DFT results

Q: What does r2SCAN molecular dynamics give for one impact of a neutral 25 eV Xe atom on Si(100)-2×1 fully covered by Cl-Si-Si-Cl dimers (normal incidence aimed 1.91 Å from one Si and 0.14 Å from another, these lying 1.2 Å and 2.5 Å below the top respectively, slab at 0 K, host's highest atom as depth zero with negative values above it) (remark: one trajectory, not a mean)?
A: The projectile depth at 576.7 fs is 2.99 angstrom.